DFT results

When Hg3SSe2 in P3m1 (-2.4% uniaxial strain along [11-20], other dimensions held) is calculated with Stillinger-Weber (force field), the softest optical mode frequency at q = 0 (negative if unstable) is 22.73 cm⁻¹.